First-principles data

1. W (wolfram) (Im-3m), [1-10] step on the (110) surface, unreconstructed, one layer high, from the vicinal (9 9 -2) surface with terraces 14.2 Å wide, for the W atom with 7 neighbours within 3.28 Å: DFT-PBEsol outward displacement from the bulk site (normal to the vicinal surface) -0.22 Å, mean change in its bond lengths from the bulk -4.1 %, centre of its occupied d states (relative to the Fermi level) -2.13 eV
2. amorphous form of InGaZnO₄, Zn atom (bonded to 4 O; 3.60 Å from the defect) at an O vacancy holding two H (charge 0; as two H on metals; the missing O was bonded to 1 Ga and 2 Zn; nearest metals Zn at 1.5 Å, Zn at 2.7 Å, Zn at 2.8 Å, Zn at 3.5 Å and Ga at 3.5 Å): DFT-r2SCAN (remark: such values missed their lab check; a learned potential made the glass; the structure isn't a minimum in HSE06; includes a lasting rearrangement of the glass) quadrupole coupling C_Q of ⁶⁷Zn 40.4 MHz, field-gradient asymmetry η 0.31
3. In-Ga-Zn oxide (amorphous, 4:1:1 metal atomic ratio), O atom (of a hydroxyl; neighbours Zn at 2.02 Å (which has 4 O), In at 2.25 Å (5 O), In at 2.40 Å (5 O); H at 0.992 Å; 0.99 Å from the defect) at interstitial H (charge +1; as a hydroxyl; nearest metals Zn at 2.5 Å, In at 2.6 Å, Ga at 2.6 Å, In at 2.7 Å and In at 3.0 Å): DFT-r2SCAN (remark: such values missed their lab check; a learned potential made the glass) quadrupole coupling C_Q of ¹⁷O -4.35 MHz, field-gradient asymmetry η 0.23
4. free-standing (100) slab of tetragonal (P42/nmc) Hf₀.₅Zr₀.₅O₂ with 8 cation layers, indexed on a 3.6 × 3.6 × 5.2 Å cell, Hf and Zr in alternate planes, with 2 × (O replaced by 2 F) on each face per 37 Å² cell: one-shot HSE06 on r²SCAN+rVV10 orbitals and geometries (remark: not checked against measurements; it may have no barrier to the lower form; only metastable) surface energy (mean of both faces, relative to the crystal and free HF and H2O at 0 K) -0.46 J/m2, energy relative to the bulk monoclinic (P21/c) phase and free HF and H2O at 0 K -8.7 meV per cation
5. ZrC (zirconium monocarbide) (Fm-3m), 1/2[1-10](111) slip: DFT-r2SCAN (remark: not checked against measurements) unstable stacking fault energy (relaxed only along the normal) 3285 mJ/m², fraction of the slip at the energy's maximum (relaxed only along the normal) 0.5, greatest restoring stress (relaxed only along the normal) 30.88 GPa
6. an O vacancy in a stack of amorphous HfO2 between TiN(111) electrodes with 5.2 more O per nm², 7.3 Å from the electrode's outer plane at interface 1, in the amorphous HfO2, at a site bonded to 3 Hf, 8.6×10¹³ per cm²: DFT-HSE06 (remark: one site in one model; includes a wider rearrangement of the stack; includes a false magnetism of the electrode; far spins add noise; not checked against measurements) formation energy at the electrode's Fermi level (against O2 molecules) 4.98 eV, scavenging energy to move this site's O into the electrode (negative if favourable) (between the electrode's inner atoms) 5.97 eV, scavenging energy to move this site's O into the electrode (negative if favourable) (in a vacancy of N that the electrode already has) 0.57 eV, energy to move this site's O to the nearer interface (negative if favourable) -0.57 eV
7. SbO⁻ + Cl dissociation channel of electron attachment to an isolated SbOCl molecule: ωB97M-V//ωB97X-D3(BJ) (remark: not checked against measurements) thermochemical threshold energy at 0 K 1.88 eV
8. zinc-blende gallium(III) antimonide (F-43m), ruthenium at an interstitial site (Ruᵢ): DD-RSH-CAM distance from the Ru atom to its nearest neighbour, Ga (charge 0) 2.63 Å
9. pair of neutral Sc and Y atoms in vacuum, lowest electronic state found, relative to the separate atoms: scalar-relativistic PBE0 (remark: not checked against measurements) interaction energy (2 Å apart) 0.747 eV, interaction energy (2.2 Å apart) -0.160 eV, interaction energy (2.4 Å apart) -0.644 eV
10. amorphous SiO₂ surface bearing 4.1 OH groups per nm², reaction O-H* + Hf(NMe2)4 → O-Hf(NMe2)3* + HNMe2 (Hf(NMe2)4 = tetrakis(dimethylamido)hafnium) at a full inhibitor layer of butanoic acid (bound by nPrCOOH + OH* → C4H7O2* + H2O; 3.4 per nm²), 1.45 nm² cell, gas at 10 Pa: transition-state theory on r²SCAN+rVV10 (remark: not checked against measurements; an unconfirmed saddle; one patch of a glass that a learned potential made; the slab has a lower form; with estimated vibrations) Arrhenius activation energy of the reaction from the adsorbed state (250 °C) 1.17 eV, log10 of the prefactor of the reaction from the adsorbed state in s⁻¹ (250 °C) 10.1, log10 of the rate constant of the reaction from the adsorbed state in s⁻¹ (250 °C) -1.2, log10 of the reverse rate constant in s⁻¹ (250 °C) 2.4, log10 of the reaction probability per collision (250 °C) -13.3
11. zinc-blende GeSi (F-43m), Ba on Ge's site: r²SCAN with HSE06 band edges (remark: not converged with the cell's size) zero phonon line (electron capture at charge 0) 0.55 eV, relaxation energy (electron capture at charge 0) 0.14 eV, mean phonon energy (electron capture at charge 0) 24 meV, classical barrier to nonradiative capture (electron capture at charge 0) 0.32 eV, emission width at 300 K (electron capture at charge 0) 0.20 eV
12. gaseous [GaCl2(SH)]2: PBE0-D3(BJ) dipole moment 0.06 D, HOMO energy -9.08 eV, calculated HOMO-LUMO gap 7.19 eV, zero-point energy 69.6 kJ/mol, standard entropy at 298 K 495 J/(mol K), harmonic wavenumber of the strongest infrared band 446 cm-1
13. OH-covered monoclinic HfO₂(-111) (2.3 terminal OH nm⁻², 2.3 bridging OH nm⁻²), band of the O-H stretch of weakly hydrogen-bonded OH bonded to Hf (one mode per cell) at the reacting site before the step (O)2HfCl2* + H2O → (O)2HfCl(OH)* + HCl (earlier: HfCl4 binds at O-H and loses Cl as HCl, then the grafted group loses Cl as HCl to another O-H), 1.3 nm² cell: rev-vdW-DF2 (remark: not checked against measurements) infrared intensity (per cell, field normal to the surface) 19 km/mol
14. the aqueous cleavage of the Si-N bond of Si(NH2)2F-NH2 (a cluster model of silicon nitride) by OH⁻, 3 further explicit waters, etchant at 1 mol/L, associative path: DLPNO-CCSD(T)/CBS//B3LYP-D4 plus ωB97M-V/SMD solvation (remark: this method missed its lab check; ωB97M-V's Si-N barriers are far below those from measured etch rates) Gibbs energy barrier at 25 °C (largest rise from the reactants or any minimum reached first) 67.0 kJ/mol, log10 of the Eyring rate per bond in s⁻¹ (25 °C, 1 mol/L of etchant) 1.1
15. gas-phase dissociative ionization e⁻ + HfMeCl2 → HfMeCl + Cl⁺ + 2 e⁻: r²SCAN-D4//ωB97X-D3(BJ) (remark: not checked against measurements) thermochemical threshold energy at 0 K 18.52 eV
16. the gas-phase dissociative ionization e⁻ + Ni(NMe2) → Ni⁺ + NMe2 + 2 e⁻: r²SCAN-D4//ωB97X-D3(BJ) (remark: not checked against measurements; the double hybrid and the other functionals disagree) thermochemical threshold energy at 0 K 10.63 eV